Calculated properties

crystal & method & remark & result \\
\hline
isolated Cu adatom on Cu(100) with 0.25 ML of Ru substituted into the surface layer & DFT (PBEsol) & not checked against measurements; the added element's arrangement is assumed & ΔE_hop, easy direction 0.625 eV; surface exchange barrier 0.812 eV \\
CH2 on the mixed silicon/titanium-terminated Ti5Si3 (0001) surface & rev-vdW-DF2 & the program warned about an electronic state & net QTAIM charge on the adsorbate -0.95 e; work function change upon adsorption at one adsorbate per 1.44 nm² -0.14 eV; highest-frequency harmonic mode of the adsorbate 2809 cm^-1 \\
gas-phase dissociative ionization e⁻ + SeMe(SMe) → Se(SMe) + CH3⁺ + 2 e⁻ & PBE0-D3(BJ)//ωB97X-D3(BJ) & not checked against measurements & reaction threshold energy from thermochemistry at 0 K 12.23 eV \\
conversion of surface-bound SiH2N(C(CH3)(NCH(CH3)2))(CH(CH3)2) to surface-bound SiHN(C(CH3)(NCH(CH3)2))(CH(CH3)2) plus one hydrogen adatom on the cobalt/silicon-terminated (100) face of CoSi & RPBE//rev-vdW-DF2 & - & E_TS − E_IS, with the adsorbed reactant as initial state 0.28 eV \\